Simulation summary

three-step thermal ALD of Ru on the Ru(0001) surface with sequential RuOF4, HI and H2 exposures, doses: 10 Pa for 2 s then 100 Pa for 10 s then 100 Pa for 10 s, with 5 s purges; a mean-field microkinetic model on RPBE//rev-vdW-DF2 (worse than guessing on published processes) (remark: this model missed its lab check; depends on steps whose barriers are unknown; etching; that may be false, as this functional puts deposition too far uphill; etching may be this functional's error); net areal density of Ru atoms added per cycle at 400 °C -1.3 atoms/nm²